DFT results

formula	space group	system	theory	remark	result
IrPtSi<sub>4</sub>	Fddd, no. 70	aluminum incorporated on the silicon sublattice, substituted fraction x = 1/16	r²SCAN+SOC	-	density of states within about 0.4 eV of the Fermi energy 0.234 states/eV per atom
I<sub>2</sub>OTa	C2/m, no. 12	2D form, 1L	rVV10	doubtful	directionally averaged hole effective mass (harmonic mean) 1.468 m_0
Br<sub>6</sub>Li<sub>2</sub>MnTl	P-1, no. 2	(100)-oriented surface, 15.6 Å thick film	GGA-PBEsol	-	maximum local spin moment 3.670 Bohr magnetons
Ni<sub>2</sub>Pt<sub>7</sub>	P-31m, no. 162	-	r²SCAN	-	average volume per atom 14.6 Å^3/atom
Au<sub>3</sub>Ca<sub>3</sub>Mg<sub>2</sub>	P-31m, no. 162	neutral vacancy on the calcium sublattice, simulation box of 48 atoms	OFR2	-	density of states within about 0.4 eV of the Fermi energy 0.515 states/eV per atom
Cd<sub>5</sub>HgS<sub>2</sub>Se<sub>4</sub>	P3, no. 143	gold incorporated on the cadmium sublattice (next to 1 S and 3 Se), substituted fraction x = 1/15	DD-PBE0	-	net spin magnetization integrated over the cell 1 Bohr magnetons; maximum local spin moment 0.190 Bohr magnetons
PbSe<sub>2</sub>Sn	R-3m, no. 166	-	optB88-vdW	doubtful: it includes the strain energy of another functional's geometry	heat of formation -0.54 eV atom⁻¹
RuSbAs	P21/c	-	GGA-PBEsol	-	elastic-constant Debye temperature T<sub>D</sub> 410.0 K
MgPbSSe	P-6m2, no. 187	(11-20)-oriented surface, 4.0 Å thick film	GGA-PBEsol	-	valence band maximum below the vacuum level 5.42 eV
Mg2Sc6N	Fm-3m	neutral Sc interstitial, 36-atom cell	r²SCAN	-	density of states within about 0.4 eV of the Fermi energy 1.006 states/eV per atom
Cr<sub>2</sub>LaP<sub>2</sub>	I4/mmm, no. 139	(101)-oriented surface, 7.1 Å thick film	r²SCAN	-	density of states within about 0.2 eV of the Fermi energy 0.568 states/eV per atom; electron spin polarization in an energy window around E<sub>F</sub> -21.22 %; maximum local spin moment 3.448 Bohr magnetons
H<sub>2</sub>PdRb<sub>2</sub>	I4/mmm, no. 139	-	HSE	-	average volume per atom 24.3 Å^3/atom
Co<sub>7</sub>Pt	Fm-3m, no. 225	-	GGA-PBEsol	-	density of states within about 0.4 eV of the Fermi energy 1.142 states/eV per atom; electron spin polarization in an energy window around E<sub>F</sub> -61.60 %; maximum local spin moment 1.804 Bohr magnetons
Pt<sub>2</sub>SSe<sub>2</sub>Te	P2<sub>1</sub>, no. 4	-	r²SCAN	-	electron effective mass 0.63 m_0
MoTe<sub>4</sub>Ti	P-6m2, no. 187	-	DFT-LDA	-	density of states within about 0.4 eV of the Fermi energy 0.435 states/eV per atom
ScI<sub>3</sub> (scandium(III) iodide)	-	titanium incorporated on the scandium sublattice in a sheet, substituted fraction x = 1/8	r²SCAN+D3(BJ)-ATM	-	calculated occupied-unoccupied gap 0.781 eV